According to PBEsol+DMFT, neutral $\mathrm{C_{i}}$ in ZrCo$_{4}$Pd (space group F$\bar{4}$3m) (24-atom supercell) has a largest lasting moment of a d shell in the paramagnet of 0.772 μB and a largest instantaneous moment of a d shell of 1.595 μB. At the PBEsol+DMFT level, FeCo$_{3}$Sn$_{4}$ (space group Im$\bar{3}$m) shows a largest lasting moment of a d shell in the paramagnet of 1.200 μB and a largest instantaneous moment of a d shell of 1.931 μB. According to PBEsol+DMFT, $\mathrm{Na_{Cu}}$ in 2H-copper(I) aluminate (space group P6$_{3}$/mmc) (25% Na doping) has a largest lasting moment of a d shell in the paramagnet of 0.000 μB and a largest instantaneous moment of a d shell of 0.365 μB. At the PBEsol+DMFT level, SrNi$_{6}$P$_{2}$ (space group P4/mmm) shows a largest lasting moment of a d shell in the paramagnet of 0.445 μB and a largest instantaneous moment of a d shell of 1.047 μB. According to PBEsol+DMFT, TiVO4 (space group Imm2) has a largest lasting moment of a d shell in the paramagnet of 0.898 μB and a largest instantaneous moment of a d shell of 1.550 μB. According to PBEsol+DMFT, the (110) facet of Co$_{2}$PtAl$_{3}$ (space group P4/mmm) (7.9 Å slab) has a largest lasting moment of a d shell in the paramagnet of 0.584 μB, a largest instantaneous moment of a d shell of 1.441 μB and a mass enhancement of the quasiparticles of 1.778. At the PBEsol+DMFT level, $\mathrm{Se_{S}}$ (site 1 of 2) in Cs$_{2}$Ni$_{3}$S$_{4}$ (space group P6$_{3}$/mmc) (1/16 substitution) shows a largest lasting moment of a d shell in the paramagnet of 0.018 μB and a largest instantaneous moment of a d shell of 0.959 μB. At the PBEsol+DMFT level, $\mathrm{Si_{Sn}}$ (site 1 of 3) in MgMn$_{6}$Sn$_{6}$ (space group P6/mmm) (5.56% Si doping) shows a largest lasting moment of a d shell in the paramagnet of 2.409 μB and a largest instantaneous moment of a d shell of 2.878 μB.